{"formula": "AlMoO7P", "sg": "P2_13, No. 198", "xc": "r2SCAN+rVV10", "formation energy from the elements [eV/atom]": -2.5}